Computed values

We ran Boltzmann equation in PET-MAD, on a structure that the potential relaxed and DFT didn't on CuAl<sub>2</sub>PN<sub>4</sub> (space group I-42m) (temperature: 300) and found that its directionally averaged lattice contribution to the thermal conductivity at 300 K (MLFF + BTE) is 30.73 W/m-K, its phonon thermal conductivity in the direction of highest conductivity at 300 K from Boltzmann transport calculations with an ML potential is 37.91 W/m-K, its lattice thermal conductivity along the least conductive direction at 300 K (BTE, machine-learned potential) is 27.14 W/m-K, its max/min LTC anisotropy at 300 K (MLIP-BTE) is 1.40, its mean phonon thermal conductivity κ<sub>ph</sub> at 300 K for isotopically pure material (Boltzmann transport, machine-learned force field) is 31.09 W/m-K and its mode-averaged relative phonon linewidth ⟨Γ/ω⟩ (MLFF + BTE, 300 K) is 0.69 %.